Crystal  Space group  Case  Functional  Remark  Result
Fe6Ga  R-3m  (0001) surface, 5.7 Å film  HSE  doubtful: it includes the strain energy of another functional's geometry  surface energy per unit area 2.59 J/m2
(11-20) ordered SnS0.2Te0.8 surface  No. 166  6.6 Å thick film  GGA-PBEsol  -  valence band maximum below the vacuum level 4.37 eV
Ca2Ir4InGe3  P-4m2  -  AM05+SOC  -  N(E) within ~0.4 eV of EF 0.439 states/eV per atom
intermetallic MgYIr4  No. 216  neutral point defect Mg_Ir, calculated in a cell of 24 atoms  r²SCAN  -  mean outward NN displacement Δr around the defect 0.040 Å; maximum displacement of a host atom from its unrelaxed position 0.095 Å
Rh8Sn  I4/mmm  (100) surface, 8.1 Å film  LDA (VWN)  -  N(E) within ~0.2 eV of EF 1.792 states/eV per atom
(11-20) ordered Mg0.25Cd0.75S0.25Te0.75 surface  No. 160  11.2 Å thick film  r²SCAN  -  conduction band minimum below the vacuum level 3.86 eV
Ti6CSb2  P-62m  neutral N interstitial, 27-atom cell  r2SCAN+SOC  -  N(E) within ~0.4 eV of EF 0.721 states/eV per atom
intermetallic Ta4Nb4Co  No. 139  -  PET-OMat-S (machine-learned potential)  -  formation enthalpy 0.00 eV per atom
barium nickel oxide (BaNiO2)  -  (100) film, film thickness ~14 Å  HSE  -  conduction band minimum below the vacuum level 2.91 eV
intermetallic MgTiCu4  No. 216  point defect Hf_Ti, 1-in-4 replacement  AM05  doubtful: it includes the strain energy of another functional's geometry  energy of substitution -0.50 eV
KNaWO2F4  No. 129  -  DD-RSH-CAM  -  calculated width of the largest electronic gap close to EF 7.485 eV; calculated E_gap (HOMO-LUMO) 7.485 eV
Cs2NiAs2  C2/c  P substituting for As, 1 in 12  HSE  -  calculated width of the largest electronic gap close to EF 1.589 eV; calculated E_gap (HOMO-LUMO) 1.589 eV
ordered In0.625Al0.375Sb  No. 38  point defect Se_Sb (site 4 of 6), 1-in-16 replacement  DFT-LDA  -  energy of substitution -0.20 eV
strontium zinc chloride (SrZnCl4)  No. 88  (001) face, 7.1 Å thick film  HSE  -  calculated energy gap 5.94 eV
Li2ZnSiSe2Te2  C2  -  SOGGA  -  formation enthalpy -0.59 eV per atom
YIrPtSi2  P4/nmm  (100) surface, 8.2 Å film  HSE  -  electron work function 4.47 eV
Cu3AsSe4  No. 121  point defect Sc_Cu (site 1 of 2), 1-in-12 replacement  r²SCAN  -  N(E) within ~0.4 eV of EF 0.381 states/eV per atom
vanadium platinum nitride (V3PtN)  No. 12  -  GGA-PBEsol  -  atomic volume 11.7 Å³ per atom
Ga3Al2BAs6  No. 8  -  r²SCAN  -  hole effective mass (harmonic mean over directions) 0.150 m_0
SnSiO4  I41md  -  GGA-PBEsol  -  density 5.811 g/cm^3; mean nearest-neighbor separation 1.813 Å; lattice parameter a 6.381 Å; c-axis lattice parameter 5.916 Å; average nearest-neighbor distance around Si (CN = 6) 1.843 Å; average nearest-neighbor distance around Sn (CN = 6) 2.034 Å
intermetallic Fe2Pd2Ni5  No. 12  -  EAM (force field)  -  bulk modulus K 148 GPa
ordered MoSe1.5Te0.5  No. 6  point defect W_Mo (next to 2 Mo, 5 Se and 1 Te), 1-in-8 replacement  rVV10  -  energy of substitution 0.37 eV
MgZr  P4/nmm  (101) surface, 8.7 Å film  HSE  doubtful: it includes the strain energy of another functional's geometry  surface energy per unit area 1.39 J/m2
MgZrGa6  P4/mmm  neutral Mg vacancy, 32-atom cell  r²SCAN  -  mean outward NN displacement Δr around the defect -0.100 Å; maximum displacement of a host atom from its unrelaxed position 0.133 Å